freestanding HfO2 membrane with (001) faces and 7 cation layers, derived from the polar oIII polymorph (Pca2_1), polar c axis, bare surfaces, positive and negative faces defined by the polarization before relaxation / LDA on r2SCAN+rVV10 geometries (remark: not checked against measurements; the film left that phase as it relaxed, and what it became depends on the search) / surface excess energy per unit area relative to the parent crystal, averaged over both sides: 1.935 J m-2 / ΔE vs. bulk monoclinic (P21/c): 500.7 meV per cation / vacuum level difference between the polar faces (positive minus negative): -0.05 eV
all-amorphous SiO2-on-InGaZnO4 stack, O atom (bonded to 2 Si at 1.64 to 1.66 Å and 1 In at 2.43 Å; 5.4 Å from the defect's centre; 3.0 Å into the amorphous SiO2 from the interface) at an O vacancy (charge 0; 1.3 Å into the amorphous InGaZnO4 from the interface) in a stack / HSE06 (remark: one small model of the interface; includes a wider rearrangement of the stack) / IAO partial charge on O in the ground state: -0.89 e
amorphous 2:1:1 indium-gallium-zinc oxide, In atom (bonded to 5 O; 3.13 Å from the defect) at interstitial H (charge -1; as a hydroxyl; nearest metals In at 2.5 Å, In at 2.7 Å, Zn at 2.8 Å, Zn at 2.8 Å and In at 2.9 Å) / r2SCAN (remark: not checked against measurements; a learned potential made the glass; the structure isn't a minimum in HSE06; metals trap two of the electrons, and in HSE06 such forms are almost never as stable as charge +1; includes a lasting rearrangement of the glass; without the cell's charged background, about 0.2 eV higher per unit of positive charge; with the core hole its sign may differ) / initial-state In 1s binding energy relative to the average for indium in the defect-free film: 0.51 eV / initial-state contribution to the In 1s binding energy shift, referenced to the same atom with no defect present: 0.36 eV
hydrogenated amorphous silicon carbonitride (a-SiCN:H, 39 at.% H, Si36N22C28H54 cell), reaction Si-N + NH3 → Si-NH2 + H-N of one molecule with one Si-N bond, for one typical Si–N bond of length 1.72 Å, Si bound to 2 N and 2 C, departing N bound to 3 Si, Si–N–Si angles of 113° and 121° to this bond / r2SCAN+rVV10 (remark: the glass is a bond-switching model; the attacked bond doesn't fully break; a higher saddle may lie on the way) / zero-point energy correction to the transition-state energy relative to the free gas and the empty glass: -0.02 eV